First-principles data

cubic NaH (100)/trigonal SiO<sub>2</sub> (10-11) interface, fit 2 / r²SCAN+rVV10 with HSE06 band edges / valence band lineup (NaH measured from SiO<sub>2</sub>): 2.96 eV / conduction band lineup (NaH measured from SiO<sub>2</sub>): -0.00703 eV
monoclinic YTaO<sub>4</sub> (001)/monoclinic TaON (100) interface, fit 2 / r²SCAN+rVV10 with HSE06 band edges / valence band lineup (YTaO<sub>4</sub> measured from TaON): -1.87 eV / conduction band lineup (YTaO<sub>4</sub> measured from TaON): 0.689 eV
Pnma BaSi2O5(100) on C2/c Y2SiO5(11-1) / r²SCAN+rVV10 with HSE06 band edges / valence band lineup (BaSi<sub>2</sub>O<sub>5</sub> measured from Y<sub>2</sub>SiO<sub>5</sub>): -1.25 eV / conduction band lineup (BaSi<sub>2</sub>O<sub>5</sub> measured from Y<sub>2</sub>SiO<sub>5</sub>): -1.13 eV
I41/amd HfSiO4(101) on P42/nmc HfO2(100) / r²SCAN+rVV10 with HSE06 band edges / valence band lineup (HfSiO<sub>4</sub> measured from HfO<sub>2</sub>): -0.0326 eV / conduction band lineup (HfSiO<sub>4</sub> measured from HfO<sub>2</sub>): 0.953 eV